Simulation summary

With ωB97X-D3(BJ), we obtain for the gas-phase reaction SiCl3(CH2CH2CH3) + cyclo[CH2SiH2CH2SiH2] → SiCl2(CH2CH2CH3)(CH2SiH2CH2SiH2Cl) (second reactant: a molecular model of a carbosilane ring of two Si; surface modeled: a low-k organosilicate) an internuclear separation of the reacting Si–Cl bond in the first reactant of 2.04 Å, a Si-Cl Mayer BO (reacting bond, reactant 1) of 1.20, a Si partial charge in the first reactant (Hirshfeld scheme) of 0.36 e, a Si–C interatomic distance for the bond undergoing reaction in the second reactant of 1.89 Å, a Si–C Mayer bond order in the second reactant (reacting bond) of 1.03 and a q(Si) (Hirshfeld, reacting atom of reactant 2) of 0.34 e.
Calculations on the [SiCl(CH3)3···C6H5OH]‡ transition state on the gas-phase pathway to Si(CH3)3(OC6H5) + HCl (singlet path; second reactant: a molecular model of a phenolic hydroxyl; surface modeled: an oxidised carbon mask, or a resist) with ωB97X-D3(BJ) yield a Si-Cl distance (breaking bond) of 2.43 Å, a MBO of the breaking Si–Cl bond of 0.65, a H-O distance (breaking bond) of 0.99 Å, a MBO of the breaking H–O bond of 0.82, an incipient Si–O bond distance of 2.08 Å and a Mayer bond order of the developing silicon–oxygen bond of 0.46.
With ωB97X-D3(BJ), we obtain for the gas-phase abstraction reaction of SiCl4 with SiH3 to give SiCl3 and SiH3Cl a r(Si–Cl) for the bond formed in the second product of 2.05 Å, a Mayer bond order (MBO) of the newly formed Si–Cl bond in the second product of 1.13 and a partial atomic charge of silicon in the second product (Hirshfeld method) of 0.34 e.
With ωB97X-D3(BJ), we obtain for the transition state for gas-phase oxidative addition of SiH2Cl2 to RhCl(PF3) to give Rh(SiH2Cl)Cl2(PF3) (triplet PES) a Si-Cl distance (breaking bond) of 2.30 Å, a MBO of the breaking Si–Cl bond of 0.66, an incipient Rh–Si bond distance of 2.51 Å, a Mayer bond order of the developing rhodium–silicon bond of 0.52, an incipient Rh–Cl bond distance of 2.36 Å and a Mayer bond order of the developing rhodium–chlorine bond of 0.63.
With ωB97X-D3(BJ), we obtain for the post-reaction complex for the gas-phase silyl transfer RhCl3 + Si2H6 → Rh(SiH3)Cl2 + SiH3Cl (spin multiplicity 1) a r_Si–Cl (bond formed during the reaction) of 2.01 Å and a Mayer bond order (MBO) of the Si–Cl bond created during the reaction of 1.26.
With ωB97X-D3(BJ), we obtain for the bimolecular metathesis of gaseous Si(CH3)3(N(CH3)2) and SiH2Cl2 to gaseous SiCl(CH3)2(N(CH3)2) and SiH2ClCH3 a length of the new silicon–chlorine bond in the first reaction product of 2.09 Å, a Mayer bond order of the first product's new silicon–chlorine bond of 1.10, a Hirshfeld charge of Si in the first product of 0.40 e, a r(Si–C) for the bond formed in the second product of 1.86 Å, a Mayer bond order (MBO) of the newly formed Si–C bond in the second product of 1.13 and a partial atomic charge of silicon in the second product (Hirshfeld method) of 0.35 e.
Calculations on the transition state of the gas-phase ligand exchange SiCl4 + SiH2Cl2 → SiHCl3 + SiHCl3 (singlet path) with ωB97X-D3(BJ) yield an incipient Si–Cl bond distance of 2.22 Å and a Mayer bond order of the developing silicon–chlorine bond of 0.76.
With ωB97X-D3(BJ), we obtain for the reactant complex of the gas-phase oxidative addition Ru(dmbd)(CO)2 + SiH2Cl2 → Ru(SiH2Cl)(dmbd)Cl(CO)2 (singlet; dmbd: 2,3-dimethylbutadiene) a r(Si–Cl) of the scissile bond of 2.09 Å, a Si–Cl Mayer BO (bond cleaved in the reaction) of 1.07, a r_Ru–Si (bond formed during the reaction) of 2.36 Å, a Mayer bond order (MBO) of the Ru–Si bond created during the reaction of 0.80, a r_Ru–Cl (bond formed during the reaction) of 3.70 Å and a Mayer bond order (MBO) of the Ru–Cl bond created during the reaction of 0.03.
With ωB97X-D3(BJ), we obtain for the gas-phase MoCl5 + SiH(CH3)3 ligand-exchange product complex before dissociation into MoHCl4 and SiCl(CH3)3 (doublet state) a r_Si–Cl (bond formed during the reaction) of 2.13 Å and a Mayer bond order (MBO) of the Si–Cl bond created during the reaction of 0.89.
With ωB97X-D3(BJ), we obtain for the transition state of the gas-phase ligand metathesis of RhCl(PF3)2 with SiH2Cl2 yielding RhH(PF3)2 and SiHCl3 (step 2 of the 2-step path with 2S+1 = 1) a r_Si–Cl (bond formed during the reaction) of 2.21 Å and a Mayer bond order (MBO) of the Si–Cl bond created during the reaction of 0.78.
With ωB97X-D3(BJ), we obtain for gaseous SiCl(NH2)⁻ (doublet, anion of: amidochlorosilicon) an interatomic distance d(Si-Cl) of 2.307 Å, an interatomic distance d(Si-N) of 1.798 Å and a Cl–Si–N valence angle of 99 °.
Calculations on the intermediate in the aqueous cleavage of the Si-Cl bond of Si(SiH3)3-Cl (a cluster model of silicon after a halogen's etch) by acid hydrolysis with H3O⁺ (3 further explicit waters, etchant at 1 mol/L, associative path; at this point: adduct) with B3LYP-D4/C-PCM yield a Si(central)–Cl(leaving) bond length of 2.399 Å, a silicon–oxygen distance in the new bond of 2.063 Å and a ∠(new ligand–central atom–leaving group) of 178 °.
With ωB97X-D3(BJ), we obtain for the gas-phase ligand exchange SiHCl3 + SiH2I2 → SiHCl2I + SiH2ClI an internuclear separation of the reacting Si–Cl bond in the first reactant of 2.03 Å, a Si-Cl Mayer BO (reacting bond, reactant 1) of 1.22, a Si partial charge in the first reactant (Hirshfeld scheme) of 0.35 e, a Si–I interatomic distance for the bond undergoing reaction in the second reactant of 2.41 Å, a Si–I Mayer bond order in the second reactant (reacting bond) of 1.18 and a silicon partial charge in reactant 2 (Hirshfeld scheme) of 0.24 e.
Calculations on the reactant complex (RC) for the ligand-exchange reaction MoCl4 + Si2H6 → MoHCl3 + SiH3SiH2Cl in the gas phase (triplet multiplicity) with ωB97X-D3(BJ) yield a r_Si–Cl (bond formed during the reaction) of 3.27 Å and a Mayer bond order (MBO) of the Si–Cl bond created during the reaction of 0.03.
Calculations on the transition state of the gas-phase ligand exchange SiCl4 + AlH(CH3)2 → SiHCl3 + Al(CH3)2Cl (singlet path, step 1 of 2) with ωB97X-D3(BJ) yield a r(Si–Cl) of the scissile bond of 2.09 Å, a Si–Cl Mayer BO (bond cleaved in the reaction) of 1.00, a r(Al–H) of the scissile bond of 1.61 Å, an Al–H Mayer BO (bond cleaved in the reaction) of 0.73, a r_Si–H (bond formed during the reaction) of 2.22 Å and a Mayer bond order (MBO) of the Si–H bond created during the reaction of 0.19.
With ωB97X-D3(BJ), we obtain for the transition state in the vapor-phase reaction of SiCl(CH3)3 and Si(OH)2(OSiH3)2 (product Si(CH3)3(OSi(OH)(OSiH3)2), byproduct HCl) (singlet path; second reactant: a molecular model of a geminal silanol; surface modeled: silica) a Si-Cl distance (breaking bond) of 2.51 Å, a MBO of the breaking Si–Cl bond of 0.57, a H-O distance (breaking bond) of 0.98 Å, a MBO of the breaking H–O bond of 0.84, an incipient Si–O bond distance of 2.00 Å and a Mayer bond order of the developing silicon–oxygen bond of 0.55.
With ωB97X-D3(BJ), we obtain for the transition state for the gas-phase protolysis reaction SiH2Cl2 + CH3OH → SiH2ClOCH3 + HCl (on the S = 0 spin surface) a Si-Cl distance (breaking bond) of 2.58 Å, a MBO of the breaking Si–Cl bond of 0.49, a H-O distance (breaking bond) of 1.07 Å, a MBO of the breaking H–O bond of 0.64, an incipient Si–O bond distance of 1.78 Å and a Mayer bond order of the developing silicon–oxygen bond of 0.78.
With ωB97X-D3(BJ), we obtain for the gas-phase formation of SiCl2(CH3)2 and SiH2ClCH3 from SiCl(CH3)3 and SiH2Cl2 via ligand exchange a length of the new silicon–chlorine bond in the first reaction product of 2.06 Å, a Mayer bond order of the first product's new silicon–chlorine bond of 1.15, a Hirshfeld charge of Si in the first product of 0.38 e, a r(Si–C) for the bond formed in the second product of 1.86 Å, a Mayer bond order (MBO) of the newly formed Si–C bond in the second product of 1.13 and a partial atomic charge of silicon in the second product (Hirshfeld method) of 0.35 e.
With ωB97X-D3(BJ), we obtain for the gas-phase abstraction reaction of SiHCl3 with SiH3 to give SiHCl2 and SiH3Cl a r(Si–Cl) for the bond formed in the second product of 2.05 Å, a Mayer bond order (MBO) of the newly formed Si–Cl bond in the second product of 1.13 and a partial atomic charge of silicon in the second product (Hirshfeld method) of 0.34 e.
With ωB97X-D3(BJ), we obtain for the reaction of SiCl4 with SiH2Cl2 to form SiHCl2SiCl3 and HCl in the gas phase an internuclear separation of the reacting Si–Cl bond in the first reactant of 2.02 Å, a Si-Cl Mayer BO (reacting bond, reactant 1) of 1.25, a Si partial charge in the first reactant (Hirshfeld scheme) of 0.34 e, a H–Si interatomic distance for the bond undergoing reaction in the second reactant of 1.47 Å and a H–Si Mayer bond order in the second reactant (reacting bond) of 0.94.
With ωB97X-D3(BJ), we obtain for the transition state for gas-phase oxidative addition of SiH2Cl2 to RhH(CO)3 to give RhH(SiH2Cl)Cl(CO)3 (on the S = 0 spin surface) a Si-Cl distance (breaking bond) of 2.20 Å, a MBO of the breaking Si–Cl bond of 0.81, an incipient Rh–Si bond distance of 2.62 Å, a Mayer bond order of the developing rhodium–silicon bond of 0.41, an incipient Rh–Cl bond distance of 2.46 Å and a Mayer bond order of the developing rhodium–chlorine bond of 0.45.
Calculations on the gas-phase formation of SiHCl3 and AlH2Cl from SiCl4 and AlH3 via ligand exchange with ωB97X-D3(BJ) yield an internuclear separation of the reacting Si–Cl bond in the first reactant of 2.02 Å, a Si-Cl Mayer BO (reacting bond, reactant 1) of 1.25, a Si partial charge in the first reactant (Hirshfeld scheme) of 0.34 e, an Al–H interatomic distance for the bond undergoing reaction in the second reactant of 1.59 Å, an Al–H Mayer bond order in the second reactant (reacting bond) of 0.95 and an aluminum partial charge in reactant 2 (Hirshfeld scheme) of 0.49 e.
Calculations on the reactant complex (RC) for the ligand-exchange reaction MoOCl3 + SiH2I2 → MoOCl2I + SiH2ClI in the gas phase (doublet state) with ωB97X-D3(BJ) yield a r_Si–Cl (bond formed during the reaction) of 3.19 Å and a Mayer bond order (MBO) of the Si–Cl bond created during the reaction of 0.09.
Calculations on the gas-phase oxidative addition of SiH2Cl2 to Mo(CO)5 to form Mo(SiH2Cl)Cl(CO)5 with ωB97X-D3(BJ) yield a r(Si···Cl) in the product (cleaved bond) of 4.72 Å, a Si–Cl Mayer bond order in the product (broken bond) of 0.02, a length of the newly formed Mo–Si bond in the product of 2.56 Å, a MBO of the newly formed Mo–Si bond in the product of 0.80, a length of the newly formed Mo–Cl bond in the product of 2.47 Å and a MBO of the newly formed Mo–Cl bond in the product of 0.99.